HSE06 run on cubic Rb3AuO (Pm-3m), using the K3AuO cell parameters finished: theoretical Eg^dir = 0.936 eV
GAM run on monoclinic Pb2SeTe (C2/m) finished: formation energy = -0.4 eV atom⁻¹
PET-OMat-S (machine-learned potential) run on hexagonal Lu2Ni2GeSi (P-6m2) finished: bulk modulus B0 = 105 GPa
PBEsol run on Pt4Al3Sn5 (P-43m) finished: formation energy = -0.6 eV atom⁻¹
LDA run on monoclinic CsNO2 (C2) finished: cell volume per atom = 22 Å³ per atom
r2SCAN run on baddeleyite-type NbNO (P21/c), (010) plane strained biaxially by +1.5% finished: minimum optical phonon frequency ω_min at the Γ point (imaginary modes negative) = 153.2 cm⁻¹, average electronic part of the relative permittivity = 9.318, direction-averaged n(0) = 3.053
PBEsol run on tetragonal Pb6CdSe7 (I4/mmm) finished: minimum optical phonon frequency ω_min at the Γ point (imaginary modes negative) = -46.38 cm⁻¹
MS1 run on Si (Ia-3), +0.5% biaxial strain in the (111) plane finished: ΔE vs. the undeformed cell = 0.608 meV atom⁻¹, average in-plane normal stress (+ tensile, − compressive) = 1.080 GPa